Simulation summary

amorphous In-Ga-Zn-O (In:Ga:Zn = 2:1:1), Zn atom (bonded to 5 O; 3.64 Å from the defect) at interstitial H (charge +1; as a hydroxyl; nearest metals Zn at 2.5 Å, In at 2.5 Å, Ga at 2.7 Å, In at 2.7 Å and In at 2.9 Å) | LAK on r2SCAN geometries (remark: such values missed their lab check; a learned potential made the glass; includes a lasting rearrangement of the glass) | ⁶⁷Zn NMR quadrupolar coupling parameter C_Q: 14.8 MHz
ordered Hf0.5Zr0.5O2 in #7, complex formed by substitutional W on the Hf site and a H interstitial defect (W_Hf–H_i), total spin moment of 1 μB in the 0 charge state and 2 μB in the -1 charge state, with a metastable structure in the 0 charge state | r2SCAN (remark: the host also self-traps holes; such values missed their lab check) | photoluminescence linewidth at 0 K for recombination of a valence-band hole with the defect in charge state -1: 0.51 eV
F diffusion in bulk Rh | rev-vdW-DF2 (remark: the same calculation in r2SCAN missed its lab check) | diffusion barrier of the F_RhV_Rh pair: 1.84 eV | migration barrier of interstitial F: 0.83 eV
B4 zinc oxide, complex formed by the Zn vacancy and a H interstitial defect (V_Zn–H_i), spin magnetic moments of 2 and 1 μB in charge states +1 and 0, respectively | HSE06 (remark: such energies were too low in their lab check) | vertical PL energy, conduction band electron captured by the defect at q = +1: 1.53 eV | vertical photoionization energy for hole emission from charge state +1: 1.01 eV
MFM capacitor at V = 0 (film: Pca21 HfO2 (001), both electrodes: TiN (111) with N termination), 8 cation planes thick, rocksalt TiN coherently strained to the film, sharp interfaces, no domain walls, polarization with respect to cubic fluorite, plane number increasing across the film in the polarization direction | r2SCAN+rVV10 (remark: not checked against measurements; an electrode reconstructed) | DOS at the Fermi level in cation layer 1: 0.00045 per eV per cation | DOS at the Fermi level in cation layer 2: 2.3e-05 per eV per cation | DOS at the Fermi level in cation layer 3: 1.8e-06 per eV per cation | DOS at the Fermi level in cation layer 4: 6.6e-07 per eV per cation | DOS at the Fermi level in cation layer 5: 4.6e-06 per eV per cation | DOS at the Fermi level in cation layer 6: 3.9e-05 per eV per cation
rutile GeO2 in P42/mnm, Ni on Ge's site, charge -1, spin 1/2, about D2h symmetry, nucleus: O with 3 Ge at 1.86 to 1.89 Å, 4.38 Å from the atom with the most spin, mean of 2 alike | HSE06 | PAW-sphere p spin population of the atom: 0.004 electrons
defect complex of an oxygen vacancy and an added hydrogen atom near the a-HfO2/a-Al2O3 heterointerface, in the amorphous HfO2, 1.9 Å away from interface 1 | TASK (remark: one site in one model; the same calculation in HSE06 missed its lab check) | thermodynamic transition level ε(+1/-1) relative to the valence band maximum of amorphous HfO2: 3.90 eV
amorphous In2O3, O atom (of those within 4 Å) whose 1s level changes most at interstitial H (charge -1) | LAK ΔSCF on r2SCAN geometries (remark: not checked against measurements; a learned potential made the glass; some sites aren't minima in HSE06; some sites include a lasting rearrangement of the glass; most sites probably have a lower form) | intersite spread in the chemical shift of the O 1s photoelectron binding energy (1σ, 28 sites): 0.30 eV